DFT results

When ZrPd5Ga (#123) is calculated with PET-OMat-S (machine-learned potential), the enthalpy of formation is -0.72 eV per atom.